Simulation summary

TiO2 [P42/mnm], N migration by the vacancy mechanism, rutile, on O's site, paired with a vacancy of O, charge +1 by HSE06 hybrid DFT (remark: The test that the top is a first-order saddle didn't settle) => Em (3D) 1.43 eV, maximum saddle-point energy of jumps in which the solute moves 1.38 eV